## Al3VO6 (space group C2)
r2SCAN+U results
calculated band gap: 0.99 eV

## Lu2BiO3Cl3 (space group P21/m, monoclinic)
PBE0 results
calculated smallest direct gap: 6.31 eV
density ρ: 6.46 g/cc

## La12BiMg3Al5Se27 (space group P1)
r²SCAN results
density ρ: 5.49 g/cc
E_hull (compound itself excluded from the hull): 29 meV atom⁻¹
cohesive energy per atom: 4.80 eV/atom

## BiSc3S6 (space group Ia-3)
HSE results
calculated smallest direct gap: 1.88 eV
calculated SOC-corrected band gap: 1.57 eV
density ρ: 3.89 g/cc
E_hull (compound itself excluded from the hull): 62 meV atom⁻¹

## As4S4 (tetraarsenic tetrasulfide) (space group C2/c, monoclinic)
r2SCAN+D4 results
magnetization M: 0.00 μB/atom

## BiAl(BO3)2 (space group P-31c, trigonal)
r²SCAN results
calculated band gap: 4.73 eV

## SrCaEr6Ir14Si14 (space group P4mm)
r²SCAN results
remark: 4f moments left out
magnetization M: 0.00 μB/atom

## PdAu10ZnTl6As4P8 (space group Pm, monoclinic)
LDA results
volume: 20.9 Å³ per atom

## BaMgCu (space group P4/nmm, tetragonal)
r²SCAN results
modulus of elasticity in shear: 8 GPa
Young's modulus: 21 GPa

## CsOH (cesium hydroxide) (space group Pnna, orthorhombic)
HSE results
E_form: -1.25 eV/atom
experimental value: CsOH (Cmcm): formation enthalpy = -101.3 kcal/mol

## Fe2PdCu (210) surface (space group P4mm, tetragonal)
r²SCAN results
electron work function: 4.29 eV

## Li7MgCd4AlGe3O16 (space group P1, triclinic)
HSEsol results
volume: 11.4 Å³ per atom

## Sc2Fe2I (space group P63/mmc, hexagonal)
r²SCAN results
calculated band gap: 0.00 eV

## ScHf4N5 (space group I4/m), (001) surface
r²SCAN results
electron work function: 1.95 eV

## Y3ZnPO3F2 (space group R-3m, rhombohedral)
r²SCAN results
density ρ: 5.17 g/cc
E_hull (compound itself excluded from the hull): 2 meV atom⁻¹
cohesive energy per atom: 6.11 eV/atom

## NiAg2Zn5 (space group Amm2)
LDA results
modulus of elasticity in shear: 36 GPa
Young's modulus: 99 GPa